* IrPt2Al3 in Cmmm: PBEsol (remark: without LO-TO splitting) highest optical phonon frequency at Γ 321 1/cm
* CoTa<sub>3</sub>W<sub>2</sub> in P4/mmm, fixed Ta<sub>3</sub>W<sub>2</sub>Mo cell: HSE03 density of electronic states g(E) within roughly 0.2 eV on either side of the Fermi level 0.596 states/eV per atom
* Hf2ZrC2N in I4mm: r²SCAN E<sub>f</sub> -1.42 eV atom⁻¹
* In<sub>2</sub>Se<sub>2</sub>SnTe<sub>2</sub> in R3m: r2SCAN+rVV10 mean atomic volume 28.4 Å3/atom
* LuSe<sub>8</sub>V<sub>2</sub>Y in I-4: r2SCAN-L E<sub>f</sub> -1.03 eV atom⁻¹
* SnGeSi4 in P3m1, -0.8% uniaxial strain along [0001]: LDA mean atomic volume 21.8 Å3/atom
* Co<sub>5</sub>Cu in P-62m: r2SCAN+SOC density of electronic states g(E) within roughly 0.2 eV on either side of the Fermi level 0.637 states/eV per atom, maximum local spin moment 1.813 μB, magnitude of the largest atomic orbital magnetic moment 0.078 μB
* CsRbK2ZnSb2 in R3m: r2SCAN+D4 m<sub>e</sub>* 0.27 m_0
* NbSe<sub>4</sub>Zr in P2/m: r2SCAN+rVV10 mean atomic volume 23.6 Å3/atom
* wurtzite GaN: TASK calculated bandgap 3.09 eV [measured: band gap 3.39 eV (bulk)]
* ordered Cs<sub>0.5</sub>Rb<sub>0.5</sub>VN<sub>2</sub> in F-43m: vdW-DF3-opt2 (remark: doubtful) directionally averaged hole effective mass (harmonic mean) 0.264 m_0
* AgIn in P6<sub>3</sub>/mmc: HSE03 mean atomic volume 23.4 Å3/atom
* AgAl<sub>2</sub>CuO<sub>4</sub> in I-4: r²SCAN (remark: doubtful: the cell and its end members may not have kept one structure) ΔH<sub>mix</sub> relative to AgAlO<sub>2</sub> (I-42d) and CuAlO<sub>2</sub> (I-42d) 26.81 meV atom⁻¹
* AuPdS<sub>4</sub>V<sub>2</sub> in P-3m1: PET-MAD-S 1.6 (machine-learned potential) wavenumber of the lowest-lying optical phonon at the Brillouin zone centre (negative if imaginary) 45.80 1/cm
* K2Mg3GeP4 in C222: PBEsol+D3(BJ) calculated smallest valence-to-conduction band gap at the same k-point 1.225 eV
* spinel ZnIn2O4 in Fd-3m: SevenNet-0 (machine-learned potential) mean atomic volume 13.3 Å3/atom